- 4H-SiC (space group P63mc), S on C's site next to interstitial N, 4H polytype, charge 0, spin 1/2, on the hexagonal site of C, about C1 symmetry, nucleus: Si with 4 C at 1.88 to 1.89 Å and 1 Si at 2.63 Å, 2.63 Å from the atom with the most spin: HSE06 hybrid DFT (remark: this charge is never the stable one) ∫(ρ↑ − ρ↓) dV over the atom's Voronoi cell 0.060 electrons, N_p↑ − N_p↓ in the atom's PAW sphere 0.004 electrons, N_d↑ − N_d↓ in the atom's PAW sphere 0.014 electrons